Calculated properties

Ag on Ga's site in zinc-blende GaP in F-43m (net spin 3 μB at charge +1 and 2 μB at charge 0) was studied in r²SCAN (remark: the spin is unsure; one charge would lose its carrier to a band), where its configuration-coordinate difference ΔQ between the q = +1 and q = 0 equilibrium geometries equals 1.78 amu^½ Å and its peak atomic displacement for the +1/0 charge-state pair equals 0.07 Å.

S on O's site next to interstitial Na in α-quartz SiO2 in P3221 (charge 0, spin 1/2, about C1 symmetry, nucleus: O with 2 Si at 1.59 to 1.73 Å and 1 Na at 2.48 Å, 1.73 Å from the atom with the most spin) was studied in HSE, where its net p-electron spin within the atom's projector augmented-wave sphere equals 0.080 electrons.